Simulation summary

an N dangling bond (backed by two Si) near the interface of nitrided SiO2 on Si(001), 1.9 Å into the amorphous SiO2 from interface 2, total charge 0, reaction: N• + H2 → N-H + H by HISS (remark: one path at one site in one model; the released atom ends up bonded, not free; not checked against measurements) -> transition-state energy relative to the isolated neutral dangling bond and gas-phase H2 0.62 eV, ΔE of reaction, isolated reactants to isolated products -0.70 eV